First-principles data

compound	space group	case	method	E_vac − EF [eV]
rock-salt ScP	Fm-3m	(001) surface, 10.6 Å film	PBE	4.38
(110)-oriented Al1 Ta1 surface	P4/mmm, No. 123	9.9 Å film	PBEsol	4.19
ZrTi2N3	Immm	(001) surface, 9.3 Å film	PBE	3.36
(010)-oriented Al2 Ba1 In2 surface	Imm2, No. 44	7.1 Å film	PBEsol	3.74